{"formula": "orthorhombic Ag2GeSiS4", "sg": "#31", "xc": "hybrid DFT (HSE06)", "calculated lowest direct bandgap [eV]": 2.86, "calculated band gap in the presence of spin-orbit coupling [eV]": 2.50}
{"formula": "C8H14ClN3O4", "sg": "P-1", "xc": "hybrid DFT (HSE06)", "calculated lowest direct bandgap [eV]": 4.75, "calculated band gap in the presence of spin-orbit coupling [eV]": 4.74}
{"formula": "monoclinic Ag4SiSe4", "sg": "#8", "xc": "hybrid DFT (HSE06)", "calculated lowest direct bandgap [eV]": 1.41, "calculated band gap in the presence of spin-orbit coupling [eV]": 0.95}
{"formula": "monoclinic CaCoF5", "sg": "#8", "xc": "hybrid DFT (HSE06)", "calculated lowest direct bandgap [eV]": 4.34}
{"formula": "C12H13N3", "sg": "P-1", "xc": "hybrid DFT (HSE06)", "calculated lowest direct bandgap [eV]": 3.19, "calculated band gap in the presence of spin-orbit coupling [eV]": 3.19}
{"formula": "triclinic PdTcO5", "sg": "#1", "xc": "hybrid DFT (HSE06)", "calculated lowest direct bandgap [eV]": 2.29}
{"formula": "tetragonal NiIrSbO6", "sg": "#102", "xc": "r²SCAN+U", "calculated lowest direct bandgap [eV]": 0.71}
{"formula": "trigonal ZnCoMnF6", "sg": "#163", "xc": "r²SCAN+U", "calculated lowest direct bandgap [eV]": 3.26}
{"formula": "triclinic C5H7I3N2", "sg": "#2", "xc": "hybrid DFT (HSE06)", "calculated lowest direct bandgap [eV]": 2.50, "calculated band gap in the presence of spin-orbit coupling [eV]": 2.22, "calculated min. direct gap (incl. SOC) [eV]": 2.32}
{"formula": "triclinic V2O3F2", "sg": "#2", "xc": "hybrid DFT (HSE06)", "calculated lowest direct bandgap [eV]": 2.31}
{"formula": "monoclinic Rb3VO(CO3)(O2)2", "sg": "#8", "xc": "hybrid DFT (HSE06)", "calculated lowest direct bandgap [eV]": 4.23, "calculated band gap in the presence of spin-orbit coupling [eV]": 4.13}
{"formula": "rhombohedral Cs2NiMnBr6", "sg": "#166", "xc": "r²SCAN+U+rVV10", "calculated lowest direct bandgap [eV]": 2.04}
{"formula": "SrCa2MoN4", "sg": "Pbca", "xc": "DFT (r2SCAN)", "calculated lowest direct bandgap [eV]": 2.77}
{"formula": "monoclinic Sr2GeS4", "sg": "#11", "xc": "GW (G0W0@r²SCAN)", "calculated lowest direct bandgap [eV]": 4.20, "QP renormalization factor Z_VBM": 0.78, "CBM quasiparticle weight Z": 0.81, "calculated band gap in the presence of spin-orbit coupling [eV]": 4.17, "calculated min. direct gap (incl. SOC) [eV]": 4.20}
{"formula": "rhombohedral KLi2SbI6", "sg": "#148", "xc": "hybrid DFT (HSE06)", "calculated lowest direct bandgap [eV]": 3.37, "calculated band gap in the presence of spin-orbit coupling [eV]": 2.98, "calculated min. direct gap (incl. SOC) [eV]": 3.04}
{"formula": "rhombohedral RbPt2Se3", "sg": "#166", "xc": "hybrid DFT (HSE06)", "calculated lowest direct bandgap [eV]": 1.68, "calculated band gap in the presence of spin-orbit coupling [eV]": 1.53, "calculated min. direct gap (incl. SOC) [eV]": 1.53}
{"formula": "orthorhombic MgNiSnO4", "sg": "#74", "xc": "hybrid DFT (HSE06)", "calculated lowest direct bandgap [eV]": 3.16, "calculated band gap in the presence of spin-orbit coupling [eV]": 3.16}
{"formula": "monoclinic K4Na2Si6O15", "sg": "#15", "xc": "DFT (r2SCAN)", "calculated lowest direct bandgap [eV]": 4.91}
{"formula": "triclinic Mg(CH2N5)2·4H2O", "sg": "#2", "xc": "hybrid DFT (HSE06)", "calculated lowest direct bandgap [eV]": 5.34, "calculated band gap in the presence of spin-orbit coupling [eV]": 5.34}
{"formula": "tetragonal Rb7O2Cl3", "sg": "#139", "xc": "hybrid DFT (HSE06)", "calculated lowest direct bandgap [eV]": 1.71, "calculated band gap in the presence of spin-orbit coupling [eV]": 1.71}
{"formula": "orthorhombic TlAuSe", "sg": "#51", "xc": "r²SCAN+rVV10", "calculated lowest direct bandgap [eV]": 0.70, "calculated band gap in the presence of spin-orbit coupling [eV]": 0.08}
{"formula": "trigonal K3InC12O12F18", "sg": "#147", "xc": "hybrid DFT (HSE06)", "calculated lowest direct bandgap [eV]": 6.87, "calculated band gap in the presence of spin-orbit coupling [eV]": 6.87}
{"formula": "monoclinic Li4CoHfO6", "sg": "#5", "xc": "hybrid DFT (HSE06)", "calculated lowest direct bandgap [eV]": 3.19, "calculated band gap in the presence of spin-orbit coupling [eV]": 3.11}
{"formula": "trigonal CuSbTeO6", "sg": "#163", "xc": "hybrid DFT (HSE06)", "calculated lowest direct bandgap [eV]": 0.13}
{"formula": "rhombohedral SrLa2ZrO6", "sg": "#146", "xc": "hybrid DFT (HSE06)", "calculated lowest direct bandgap [eV]": 5.97, "calculated band gap in the presence of spin-orbit coupling [eV]": 5.65}
{"formula": "Sr2HfGeO6", "sg": "P4/mmm", "xc": "hybrid DFT (HSE06)", "calculated lowest direct bandgap [eV]": 4.32, "calculated band gap in the presence of spin-orbit coupling [eV]": 3.97, "calculated min. direct gap (incl. SOC) [eV]": 4.18}
{"formula": "cubic Ba2MgIrO6", "sg": "#225", "xc": "GW (G0W0@r²SCAN)", "calculated lowest direct bandgap [eV]": 1.54, "QP renormalization factor Z_VBM": 0.69, "CBM quasiparticle weight Z": 0.71}
{"formula": "C26H22MnN12", "sg": "P-1", "xc": "hybrid DFT (HSE06)", "calculated lowest direct bandgap [eV]": 3.29}
{"formula": "Tl2CoBr4", "sg": "P21/m", "xc": "hybrid DFT (HSE06)", "calculated lowest direct bandgap [eV]": 3.71, "calculated band gap in the presence of spin-orbit coupling [eV]": 3.54}
{"formula": "rhombohedral BaSeF6", "sg": "#166", "xc": "hybrid DFT (HSE06)", "calculated lowest direct bandgap [eV]": 5.31, "calculated band gap in the presence of spin-orbit coupling [eV]": 5.18}
{"formula": "orthorhombic NpI3Cl", "sg": "#63", "xc": "hybrid DFT (HSE06)", "calculated lowest direct bandgap [eV]": 2.14}
{"formula": "trigonal TlMgNpCl6", "sg": "#163", "xc": "hybrid DFT (HSE06)", "calculated lowest direct bandgap [eV]": 3.87}